DFT results

Crystal & System & Method & Remark & NQCC C_Q for ¹⁷O [MHz] & EFG tensor asymmetry \\
\hline
amorphous Ga-Zn oxide (Ga:Zn = 5:1) & O atom (bonded to 3 Ga at 1.84 to 1.90 Å), defect-free, quenched sample 3 & DFT (r2SCAN) & such values missed their lab check; a learned potential made the glass & 5.58 & 0.13 \\
non-crystalline In-Ga oxide of metal composition In:Ga = 1:2 & O atom (bonded to 1 In and 2 Ga; 3.63 Å from the defect) at an O vacancy holding two H (charge +2; as one H on metal and a hydroxyl; the missing O was bonded to 3 Ga; nearest metals Ga at 2.0 Å, Ga at 2.1 Å, Ga at 2.3 Å, Ga at 2.8 Å and Ga at 3.1 Å) & DFT (r2SCAN) & such values missed their lab check; a learned potential made the glass & 4.85 & 0.40 \\